DFT results

Compound, Symmetry, System, Theory, Remark, Result, experimental value
Ti2Ag, I4/mmm, "Sb substituting for Ti, 1 in 18", BEEF-vdW, doubtful: it includes the strain energy of another functional's geometry, ΔE_sub -0.4 eV, -
Co4ZnGa3, P4/mmm, "(110) surface, 8.0 Å film", DFT (PBEsol), -, surface energy γ 2.0 J/m², -
Hf6Zn5CoN2, Ima2, middle pair, DFT (LDA), doubtful: it includes the strain energy of another functional's geometry, pair interaction energy E_int (negative values indicate attraction) -0.111 eV, -
NaMgIrH6, F-43m, -, DFT (PBEsol), -, calculated largest energy gap near the Fermi level 3.284 eV; calculated energy gap between occupied and unoccupied states 3.284 eV, -
Au12CuIn3, P4/mmm, "neutral indium on the gold site (site 1 of 5), simulation box of 32 atoms", DFT (PBEsol), doubtful, DOS within ~0.4 eV of E_F 0.344 states/eV per atom, -
Zr6Ga2Al(10-10), P-62m, film thickness 13.0 Å, r²SCAN+SOC, -, DOS within ~0.2 eV of E_F 1.347 states/eV per atom, -
Zn2GeTe4(1 0 1), I-42m, film thickness 16.0 Å, DFT (r2SCAN), -, calculated E_g^dir 1.225 eV, -
6R-TaSe2, R3m, "Hf substituting for Ta (site 2 of 2), 5.56% Hf", r²SCAN+rVV10, "doubtful: the cells may differ in a second way, such as a distortion that only some of them made, so their differences needn't come from the stated change", DOS within ~0.4 eV of E_F 0.475 states/eV per atom, -
Mg4LaCePtCu, Amm2, -, hybrid DFT (HSE06), -, calculated VBM–CBM gap 0.0 eV, -
K2LiAg3V2O8, P-4, -, MACE-MPA-0+D3(BJ) (machine-learned potential), doubtful: it relaxed to a cell whose proportions differ from the given one's by over 8%, volume per atom 15 Å³ per atom, -
TiCu6Al6, C2/m, -, r²SCAN+rVV10+SOC, -, DOS within ~0.4 eV of E_F 0.308 states/eV per atom, -
Cu6Zn5Al(0 1 0), Cmmm, film thickness 12.6 Å, HSE12s, -, DOS within ~0.2 eV of E_F 0.248 states/eV per atom, -
Ir2Si, Pnma, "bismuth incorporated on the iridium sublattice (site 1 of 2), substituted fraction x = 1/16", DFT (r2SCAN), -, DOS within ~0.4 eV of E_F 0.498 states/eV per atom, -
Co6Pd3PtNi6, Fmm2, -, EAM (force field), -, isotropic aggregate V_S 2.388 km s⁻¹; Debye temperature from elastic constants 349.0 K, -
V6MnIn, Pm-3, "neutral V-on-In antisite, 32-atom cell", DFT (PBEsol), -, DOS within ~0.4 eV of E_F 0.994 states/eV per atom, -
2H-SnS2, -, "two-dimensional (2D) nanosheet, 1L", PBEsol+D3(BJ), -, conduction band minimum below the vacuum level 5.2 eV, SnS2 (P-3m1): electron affinity 4.2 eV
ordered In0.2Ga0.2Al0.6N, Cm, "neutral vacancy on the aluminum sublattice (site 3 of 3), simulation box of 30 atoms", optB88-vdW, -, total magnetization of the cell 3 Bohr magnetons; highest spin magnetic moment among all atomic sites 0.446 Bohr magnetons, -
Sn2SiGe3, P1, "Bi substituting for Ge (site 3 of 6), 1 in 12", hybrid DFT (HSE06), -, calculated energy gap between occupied and unoccupied states 0.000 eV, -
Mg2YAg, Cmcm, "scandium incorporated on the yttrium sublattice, substituted fraction x = 1/8", hybrid DFT (HSE06), -, DOS within ~0.4 eV of E_F 0.518 states/eV per atom, -
RbIn4, I4/mmm, "neutral indium on the rubidium site, simulation box of 25 atoms", GAM, -, DOS within ~0.4 eV of E_F 0.387 states/eV per atom, -
Nb3W2Mo4, P-3m1, -, HSEsol, -, DOS within ~0.4 eV of E_F 0.415 states/eV per atom, -
BN, F-43m, "Co substituting for B, 12.5% Co", DFT (r2SCAN), -, lattice constant a 3.723 Å; mean dopant-site bond length (CN = 4) 1.765 Å; per-atom volume change ΔV/V_0 9.680 %, -
La2Zn2CdGa2, C2/m, -, DFT (r2SCAN), -, volume per atom 22 Å³ per atom, -
MgCo6SbAs3, P-6m2, "neutral vacancy on the cobalt sublattice (4-fold site), 33-atom host supercell, chemical potentials taken from the elemental phases", MACE-MPA-0 (machine-learned potential), -, formation energy E_f 0.0 eV, -
TaSn2S4Se2, P1, "neutral vacancy on the tin sublattice (next to 3 S and 3 Se), 36-atom host supercell, chemical potentials taken from the elemental phases", rVV10, -, formation energy E_f 2.4 eV, -
LaGa3Al, I4mm, "neutral lanthanum on the aluminum site, 25-atom host supercell, chemical potentials taken from the elemental phases", DFT (r2SCAN), -, formation energy E_f 1.8 eV, -
ordered Sc2S2.5Se0.5(0 1 0), C2/m, film thickness 5.5 Å, N12-SX, -, ionization potential 5.6 eV, -
W2MoS4Te2, -, "neutral tellurium on the sulfur site (site 4 of 4) in a sheet, simulation box of 27 atoms", vdW-DF3-opt2, doubtful, ionization potential 5.1 eV, -
Hg4Zn2Se3Te3, Pm, "S substituting for Se (site 1 of 3), 1 in 6", PET-OMat-S+D3(BJ) (machine-learned potential), -, ΔE_sub -0.1 eV, -
Ca2MgCu4Si3, C222, -, DFT (r2SCAN), -, DOS within ~0.4 eV of E_F 0.384 states/eV per atom, -
CaMoO4, I41/amd, "(110) surface, 10.4 Å film", PET-OMat-S (machine-learned potential), -, surface energy γ 0.5 J/m², -
WCr3Al2C2(11-20), P3m1, film thickness 7.2 Å, DFT (r2SCAN), doubtful, magnetic moment per atom 0.7 Bohr magnetons per atom, -